We ran DFT-HSE06 on the B_{Hf} defect in monoclinic HfO2 (space group No. 14) (remark: further charges may be stable) and found that its transition level above valence band (+3/-1) is 0.87 eV and its transition level below conduction band (+3/-1) is 4.85 eV.
We ran DFT-r2SCAN on the (10-10) facet of HfNiGa (space group No. 189) (HfNiGa termination above Ga) and found that its work function is 4.46 eV.
When the V_{P} defect in CuPt-ordered In2AsP is calculated with r2SCAN+rVV10 with HSE06 band edges, the unpaired electrons (charge +1) is 0.00, the unpaired electrons (charge 0) is 1 and the unpaired electrons (charge -1) is 0.00.
When the Al_{Zr} defect in La4Zr3O12 (space group No. 1) (Wyckoff position 1a at (0.72, 0.41, 0.88), chemical potentials most favourable to the defect) is calculated with r2SCAN with HSE06 band edges, the formation energy with Fermi level at valence band top (charge 0) is 2.53 eV and the formation energy with Fermi level at valence band top (charge -1) is 3.89 eV.
We ran DFT-r2SCAN on the (211) facet of Zr6AuBi (space group No. 200) (2 Zr termination above Zr2AuBi) and found that its tensile surface stress averaged over directions is 1.8 N/m.
When the V_{Zn} defect in Zn2SnO4 (space group No. 65) (Δμ at the growth limit of lowest defect ΔHf) is calculated with r2SCAN with HSE06 band edges (remark: further charges may be stable), the formation energy with Fermi level at valence band top (charge +2) is 2.43 eV, the formation energy with Fermi level at valence band top (charge +1) is 3.09 eV, the formation energy with Fermi level at valence band top (charge 0) is 3.34 eV, the formation energy with Fermi level at valence band top (charge -1) is 3.66 eV and the formation energy with Fermi level at valence band top (charge -2) is 5.04 eV.
We ran DFT-HSE06 on the (010) facet of BaVO2(PO4) (space group No. 14) (O termination above Ba, from the bulk band edges) and found that its electron affinity is 3.52 eV.
We ran DFT-HSE06 on the (10-10) facet of Sr3MgTa2O9 (space group No. 164) (half a plane of SrMgO termination above 2 O, from the bulk band edges) and found that its electron affinity is 0.96 eV.
When the O_{As} defect in BeZnSi2As4 (space group No. 82) is calculated with r2SCAN with HSE06 band edges, the transition level above valence band (+1/-1) is 0.81 eV and the transition level below conduction band (+1/-1) is 0.95 eV.
We ran DFT-HSE06 on a substitutionally disordered alloy of VxTi1−xO2 (x = 0.25) (space group No. 51) and found that its calculated band gap is 2.22 eV.
When the (110) facet of Zr2FePdBi2 (space group No. 122) (Zr2FePdBi2 termination above Zr2FePdBi2, from the bulk band edges) is calculated with DFT-HSE06, the electron affinity is 3.13 eV.
We ran DFT-HSE06 on the Zr_{Lu} defect in Lu2Si2O7 (space group No. 12) and found that its transition level above valence band (+1/0) is 5.28 eV and its transition level below conduction band (+1/0) is 1.25 eV.